- bare Pt(111) surface, reaction [C4H9S]* + MoO2Cl2 → Cl* + [C4H9S]MoO2Cl at a full inhibitor layer of butanethiol (bound by BuSH → C4H9S* + ½ H2; 5.4 per nm²), surface cell area 1.67 nm², p = 10 Pa: transition-state theory on r²SCAN+rVV10 (remark: not checked against measurements; from a constrained structure, not a true saddle; the top may be a constrained point on the way into the layer; with estimated vibrations) log10(r_net / s⁻¹) per site at 250 °C, competing reactions neglected -11.5, log10(r_net / s⁻¹) per site at 400 °C, competing reactions neglected -9.1, log10(r_net / s⁻¹) per site at 550 °C, competing reactions neglected -7.4
- amorphous Al2O3 with 7.2 OH/nm², reaction CF3COOH → C2O2F3* + H*, surface cell area 1.11 nm², p = 10 Pa: transition-state theory on ωB97M-V//r²SCAN+rVV10 (remark: r2SCAN+rVV10 missed its lab check on sticking probabilities; no saddle was found; one patch of a glass that a learned potential made; the product can fall back, so it assumes a further step that takes 1 s; the slab has a lower form) log10(r_net / s⁻¹) per site at 150 °C, competing reactions neglected 4.4, log10(r_net / s⁻¹) per site at 250 °C, competing reactions neglected 1.8, log10(r_net / s⁻¹) per site at 350 °C, competing reactions neglected -0.8, log10(r_net / s⁻¹) per site at 450 °C, competing reactions neglected -2.6
- bare Cu(100) surface, reaction HfCl4 → HfCl3* + Cl*, surface cell area 1.01 nm², p = 10 Pa: transition-state theory on rev-vdW-DF2//r²SCAN+rVV10 (remark: this method missed its lab check on sticking probabilities; the product can fall back, so it assumes a further step that takes 1 s) log10(r_net / s⁻¹) per site at 150 °C, competing reactions neglected -2.4, log10(r_net / s⁻¹) per site at 250 °C, competing reactions neglected -4.2, log10(r_net / s⁻¹) per site at 350 °C, competing reactions neglected -5.5, log10(r_net / s⁻¹) per site at 450 °C, competing reactions neglected -6.3
- amorphous SiO2 with 4.1 OH/nm², reaction O-[C3H9Si]* + InCp → O-In* + [C3H9Si]C5H5 (InCp = (cyclopentadienyl)indium) at a full inhibitor layer of (dimethylamino)trimethylsilane (bound by SiMe3(NMe2) + H* → SiC3H9* + C2H7N; 2.8 per nm²), less one molecule per cell,, surface cell area 1.45 nm², p = 10 Pa: transition-state theory on ωB97M-V//r²SCAN+rVV10 (remark: not checked against measurements; one patch of a glass that a learned potential made; the slab has a lower form; with estimated vibrations) log10(r_net / s⁻¹) per site at 150 °C, competing reactions neglected -23.9, log10(r_net / s⁻¹) per site at 250 °C, competing reactions neglected -19.2, log10(r_net / s⁻¹) per site at 350 °C, competing reactions neglected -16.0
- bare Ru(0001) surface, reaction [C6H13S]* + Ru(tmm)(CO)3 → [C6H13S]Ru(tmm)(CO)2* + CO (Ru(tmm)(CO)3 = tricarbonyl(trimethylenemethane)ruthenium) at a full inhibitor layer of hexanethiol (bound by HexSH → C6H13S* + ½ H2; 5.7 per nm²), surface cell area 1.57 nm², p = 10 Pa: transition-state theory on rev-vdW-DF2//r²SCAN+rVV10 (remark: not checked against measurements; a higher saddle may lie on the way; a spectator ligand has slipped on or left its metal; from a constrained structure, not a true saddle; with estimated vibrations) log10(r_net / s⁻¹) per site at 150 °C, competing reactions neglected -32.5, log10(r_net / s⁻¹) per site at 250 °C, competing reactions neglected -26.5, log10(r_net / s⁻¹) per site at 350 °C, competing reactions neglected -22.5
- native oxide of tungsten, modeled as amorphous WO3 with 4.1 OH per nm², reaction Ru(tmm)(CO)3 → Ru(tmm)(CO)2* + CO (Ru(tmm)(CO)3 = tricarbonyl(trimethylenemethane)ruthenium) at a full inhibitor layer of trimethoxy(propyl)silane (bound by Si(nPr)(OMe)3 + H* → SiC5H13O2* + CH4O; 2.0 per nm²), less one molecule per cell,, surface cell area 1.46 nm², p = 10 Pa: transition-state theory on r²SCAN+rVV10 (remark: not checked against measurements; a structure isn't fully relaxed; from a constrained structure, not a true saddle; one patch of a glass that a learned potential made; with estimated vibrations) log10(r_net / s⁻¹) per site at 150 °C, competing reactions neglected -17.3, log10(r_net / s⁻¹) per site at 250 °C, competing reactions neglected -14.1, log10(r_net / s⁻¹) per site at 350 °C, competing reactions neglected -11.9
- amorphous TiO2 with 4.1 OH/nm², reaction OH* + aniline → NHPh* + H2O, surface cell area 1.46 nm², p = 10 Pa: transition-state theory on optB88-vdW//r²SCAN+rVV10 (remark: r2SCAN+rVV10 missed its lab check on sticking probabilities; one patch of a glass that a learned potential made) log10(r_net / s⁻¹) per site at 150 °C, competing reactions neglected 0.8, log10(r_net / s⁻¹) per site at 250 °C, competing reactions neglected 1.4, log10(r_net / s⁻¹) per site at 350 °C, competing reactions neglected 1.0, log10(r_net / s⁻¹) per site at 450 °C, competing reactions neglected 0.7
- Ge(100)-(2×1), with one H on each dimer atom, reaction BuSH → SBu* + H* (by S-H scission; BuSH = butanethiol), 1.28 nm² cell, gas at 10 Pa: transition-state theory on ωB97M-V//r²SCAN+rVV10 (remark: r2SCAN+rVV10 missed its lab check on sticking probabilities; the product can fall back, so it assumes a further step that takes 1 s) log10(r_net / s⁻¹) per site at 150 °C, competing reactions neglected -14.1, log10(r_net / s⁻¹) per site at 250 °C, competing reactions neglected -11.4, log10(r_net / s⁻¹) per site at 350 °C, competing reactions neglected -10.0, log10(r_net / s⁻¹) per site at 450 °C, competing reactions neglected -10.3
- amorphous HfO2 with 6.7 OH per nm², reaction OH* + PhSH → SPh* + H2O (PhSH = benzenethiol), 1.19 nm² cell, gas at 10 Pa: transition-state theory on ωB97M-V//r²SCAN+rVV10 (remark: r2SCAN+rVV10 missed its lab check on sticking probabilities; an approximate top, which may be no true saddle; one patch of a glass that a learned potential made; the product can fall back, so it assumes a further step that takes 1 s; with estimated vibrations) log10(r_net / s⁻¹) per site at 150 °C, competing reactions neglected -3.8, log10(r_net / s⁻¹) per site at 250 °C, competing reactions neglected -5.1, log10(r_net / s⁻¹) per site at 350 °C, competing reactions neglected -4.0, log10(r_net / s⁻¹) per site at 450 °C, competing reactions neglected -3.0
- bare W(110), reaction HfCp(NMe2)3 → C11H22HfN3* + H* (by C-H scission; HfCp(NMe2)3 = (cyclopentadienyl)tris(dimethylamido)hafnium) at a full inhibitor layer of 2,2,6,6-tetramethyl-3,5-heptanedione (enol) (bound by Hthd → C11H19O2* + ½ H2; 1.3 per nm²), 1.48 nm² cell, gas at 10 Pa: transition-state theory on rev-vdW-DF2//r²SCAN+rVV10 (remark: not checked against measurements; a product has no bond to the surface, and might desorb; assumes that the H is carried off; with estimated vibrations) log10(r_net / s⁻¹) per site at 150 °C, competing reactions neglected -11.4, log10(r_net / s⁻¹) per site at 250 °C, competing reactions neglected -10.6, log10(r_net / s⁻¹) per site at 350 °C, competing reactions neglected -10.0
- bare Co(0001), reaction [C4H9S]* + Ru(EtCp)2 → EtCp* + [C4H9S]Ru(EtCp) (Ru(EtCp)2 = bis(ethylcyclopentadienyl)ruthenium) at a full inhibitor layer of butanethiol (bound by BuSH → C4H9S* + ½ H2; 6.1 per nm²), less one molecule per cell,, 1.47 nm² cell, gas at 10 Pa: transition-state theory on r²SCAN+rVV10 (remark: not checked against measurements; a structure isn't fully relaxed; an inhibitor lifts off the surface, over an unknown barrier; from a constrained structure, not a true saddle; the final products' energy is unknown; with estimated vibrations) log10(r_net / s⁻¹) per site at 150 °C, competing reactions neglected -39.1, log10(r_net / s⁻¹) per site at 250 °C, competing reactions neglected -31.9, log10(r_net / s⁻¹) per site at 350 °C, competing reactions neglected -26.9
- amorphous InGaZnO4 with 6.9 OH/nm², reaction HfCl4 → HfCl3* + Cl* at a full inhibitor layer of butanethiol (bound by BuSH + OH* → C4H9S* + H2O; 5.2 per nm²), less one molecule per cell,, surface cell area 1.16 nm², p = 10 Pa: transition-state theory on r²SCAN+rVV10 (remark: not checked against measurements; from a constrained structure, not a true saddle; one patch of a glass that a learned potential made; the slab has a lower form; the top may be a constrained point on the way into the layer; with estimated vibrations) log10(r_net / s⁻¹) per site at 150 °C, competing reactions neglected 2.7, log10(r_net / s⁻¹) per site at 250 °C, competing reactions neglected 2.0, log10(r_net / s⁻¹) per site at 350 °C, competing reactions neglected 1.4
- amorphous Si3N4 with 4.3×10¹⁴ cm⁻² NH2 and 4.3×10¹⁴ cm⁻² NH, reaction W(CO)6 → WC6O6* (in which the surface's Si-N bond parts), surface cell area 1.16 nm², p = 10 Pa: transition-state theory on ωB97M-V//r²SCAN+rVV10 (remark: r2SCAN+rVV10 missed its lab check on sticking probabilities; its edge-sharing tetrahedra may be unusually reactive; one patch of a glass that a learned potential made; the product can fall back, so it assumes a further step that takes 1 s; the slab has a lower form) log10(r_net / s⁻¹) per site at 150 °C, competing reactions neglected -12.0, log10(r_net / s⁻¹) per site at 250 °C, competing reactions neglected -10.0, log10(r_net / s⁻¹) per site at 350 °C, competing reactions neglected -8.8, log10(r_net / s⁻¹) per site at 450 °C, competing reactions neglected -8.8
- amorphous Ta2O5 with 4.7 OH per nm², reaction [C6H5N]H* + Hf(NMe2)4 → [C6H5N]Hf(NMe2)3* + HNMe2 (Hf(NMe2)4 = tetrakis(dimethylamido)hafnium) at a full inhibitor layer of aniline (bound by aniline + OH* → C6H6N* + H2O; 3.9 per nm²), less one molecule per cell,, 1.27 nm² cell, gas at 10 Pa: transition-state theory on r²SCAN+rVV10 (remark: not checked against measurements; from a constrained structure, not a true saddle; one patch of a glass that a learned potential made; the slab has a lower form; the true top may be higher; with estimated vibrations) log10(r_net / s⁻¹) per site at 150 °C, competing reactions neglected -8.0, log10(r_net / s⁻¹) per site at 250 °C, competing reactions neglected -7.8, log10(r_net / s⁻¹) per site at 350 °C, competing reactions neglected -7.6
- Cu2O(100) with bridging OH at an areal density of 5.6/nm², standing in for copper's native oxide, reaction Ru(EtCp)2 → Ru(EtCp)* + EtCp* (Ru(EtCp)2 = bis(ethylcyclopentadienyl)ruthenium), surface cell area 1.43 nm², p = 10 Pa: transition-state theory on HSE06-D3(BJ)//r²SCAN+rVV10 (remark: r2SCAN+rVV10 missed its lab check on sticking probabilities; the product can fall back, so it assumes a further step that takes 1 s; the saddle may be that of another motion; with estimated vibrations) log10(r_net / s⁻¹) per site at 150 °C, competing reactions neglected -38.1, log10(r_net / s⁻¹) per site at 250 °C, competing reactions neglected -33.1, log10(r_net / s⁻¹) per site at 350 °C, competing reactions neglected -30.0, log10(r_net / s⁻¹) per site at 450 °C, competing reactions neglected -27.7
- model ruthenium native oxide, disordered RuO2 on Ru(0001), OH density 3.8 per nm², reaction Ru(tmm)(CO)3 → Ru(tmm)(CO)2* + CO (Ru(tmm)(CO)3 = tricarbonyl(trimethylenemethane)ruthenium) at a full inhibitor layer of butanethiol (bound by BuSH + OH* → C4H9S* + H2O; 3.8 per nm²), surface cell area 1.57 nm², p = 10 Pa: transition-state theory on r²SCAN+rVV10 (remark: not checked against measurements; a higher saddle may lie on the way; from a constrained structure, not a true saddle; one patch of a glass that a learned potential made; other bonds change too; the true top may be higher; with estimated vibrations) log10(r_net / s⁻¹) per site at 150 °C, competing reactions neglected -34.1, log10(r_net / s⁻¹) per site at 250 °C, competing reactions neglected -27.8, log10(r_net / s⁻¹) per site at 350 °C, competing reactions neglected -23.5